Computed values

Compound; Symmetry; Method; Formation energy [eV per atom]; expt.
Ba2 Ca3 Cu4 Hg1 O10; #123; r2SCAN+U; -1.99; -
Si2 Zr3; #127; r2SCAN; -0.93; formation enthalpy = -385 kJ/mol, or -0.798 eV/atom (298 K)
As1 Ga1 Si2; #160; r2SCAN; -0.20; -
Ba1 Ca1 Mg1 N4 W1; #14; r2SCAN; -1.12; -
Cu2HgZn2; I4/mmm; r2SCAN+rVV10; 0.03; -
As1 Cu1 Ga6 S5; #157; r2SCAN; -0.57; -
F1 Nb3 O7; #35; HSE06; -2.77; -
PbTa2O6; R-3m; r2SCAN; -2.77; -